DFT results

Compound & Space group & Case & Method & DOS within ~0.4 eV of E$_{F}$ [states/eV per atom] \\
\hline
ordered CaMg$_{0.75}$Cd$_{0.25}$ & Im$\bar{3}$m & - & mBEEF & 0.764 \\
HfS$_{4}$W & Cmm2 & - & rev-vdW-DF2 & 0.548 \\
As$_{2}$Cu$_{3}$Y & P$\bar{3}$m1 & - & PBEsol & 0.125 \\
AlGaHf$_{2}$In$_{2}$Ti$_{2}$ & Pmm2 & superlattice period 2 + 2 & r2SCAN & 0.676 \\